Computed values

According to r2SCAN+rVV10, MoO2Cl2 adsorbed on a full inhibitor layer of pyridine (bound by pyridine → C5H4N* + H*; 2.0 per nm²) on a-MoO3 surface (4.1 OH nm⁻²) representing the native oxide of molybdenum (A = 1.46 nm² per cell) (remark: a structure isn't fully relaxed; its electronic state is in doubt; one patch of a glass that a learned potential made) has a d(O_ads–H_surf), shortest of 1.61 Å, a d(Mo_ads–O_surf), shortest of 1.83 Å, a z(Mo, precursor) − z(top heavy atom, undisturbed layer) of -1.8 Å and a sum of the Bader net atomic charges over the adsorbed molecule of -0.47 e.